Computed values

| Compound | Space group | Method | Remark | Bulk over shear modulus | Longitudinal sound speed [km/s] | Transverse sound speed [km/s] | Mean sound speed [km/s] | Debye temperature [K] | Minimum lattice thermal conductivity [W/(m K)] |
|---|---|---|---|---|---|---|---|---|---|
| cobalt tantalum oxide (CoTaO4) | #13 | r²SCAN+U | - | 2.24 | 6.71 | 3.55 | 3.96 | 547 | 1.6 |
| HgCd2Se2S | #36 | r²SCAN+rVV10 | - | 4.05 | 3.47 | 1.49 | 1.69 | 167 | 0.39 |
| hafnium titanium arsenide (HfTi3As4) | #156 | DFT-r2SCAN | metallic, and in good metals electrons carry most of the heat | 1.64 | 5.67 | 3.29 | 3.65 | 415 | 0.99 |
| hafnium tantalum carbide (Hf5TaC4) | #12 | DFT-r2SCAN | metallic, and in good metals electrons carry most of the heat | 2.66 | 4.75 | 2.38 | 2.67 | 327 | 0.89 |
| barium yttrium aluminum selenide (Ba2YAlSe5) | #2 | r²SCAN+rVV10 | - | 1.70 | 3.70 | 2.12 | 2.36 | 228 | 0.47 |
| kyanite-type Al2GeO5 | P-1 | DFT-r2SCAN | - | 1.54 | 8.60 | 5.07 | 5.62 | 785 | 2.3 |
| Hf-Ga-Sn compound Hf6GaSn2 | #189 | DFT-r2SCAN | metallic, and in good metals electrons carry most of the heat | 1.77 | 4.28 | 2.43 | 2.70 | 290 | 0.66 |
| Nd-Zn-Tl compound NdZnTl | #194 | DFT-r2SCAN | metallic, and in good metals electrons carry most of the heat | 1.40 | 3.71 | 2.24 | 2.48 | 254 | 0.54 |
| Zr-Au-Ga compound Zr2Au3Ga | #69 | DFT-r2SCAN | metallic, and in good metals electrons carry most of the heat | 2.67 | 4.11 | 2.05 | 2.30 | 261 | 0.66 |
| C14H12CuN8S2 | #15 | r²SCAN+rVV10 | - | 2.69 | 3.74 | 1.86 | 2.09 | 283 | 0.86 |
| Ca-Mg-Au-Al compound Ca2MgAu3Al4 | #115 | DFT-r2SCAN | metallic, and in good metals electrons carry most of the heat | 3.23 | 4.09 | 1.92 | 2.16 | 235 | 0.59 |
| Ti3SbTe3 | #176 | r²SCAN+rVV10 | metallic, and in good metals electrons carry most of the heat | 1.57 | 3.86 | 2.27 | 2.51 | 251 | 0.52 |